When AlTi2V2S8 (Imm2) is calculated with HSE06 hybrid DFT, the theoretical band-gap energy is 1.01 eV.
We ran HSE06 hybrid DFT on Y₂CdCl₈ (C2/m) and found that its theoretical band-gap energy is 5.03 eV.
We ran HSE06 hybrid DFT on BaSr₃Zr₄Se₁₂ (Pm) and found that its theoretical band-gap energy is 0.81 eV.
When MnV₄S₈ (C2/m) is calculated with r2SCAN meta-GGA, the theoretical band-gap energy is 0.24 eV.